First-principles data

Crystal; Space group; System; Functional; Remark; Result
NbZrO₄F; P222₁; chlorine atom occupying an oxygen lattice site (next to 1 Nb), 1/16 substitution; DFT-LDA; doubtful: it includes the strain energy of another functional's geometry; substitution energy 2.47 eV
Al₂InBP₄; R3m; neutral oxygen interstitial, relative to the pure elements, supercell of 32 atoms; HSE06 hybrid DFT; doubtful: it includes the strain energy of another functional's geometry; defect formation energy -3.65 eV
Sn₂Zn₂La₃; Immm; (010) surface, film thickness 9.0 Å; HSE06 hybrid DFT; -; calculated band gap 0.00 eV
Ga₇Te₁₀; R32; vanadium atom occupying a tellurium lattice site (site 4 of 5), 1/20 substitution; DFT-LDA; doubtful; calculated widest gap near the Fermi level 0.249 eV